Computed values

Zr3Al [Pm-3m], antisite disorder, long-range order parameter 0.00, where 1 is ordered and 0 random by PBEsol (remark: a cell changed shape, which a film might not allow) → typical nearest-neighbour Al–Al separation 2.98 angstrom, typical nearest-neighbor distance from Al to Zr 2.94 angstrom, typical nearest-neighbour Zr–Zr separation 2.99 angstrom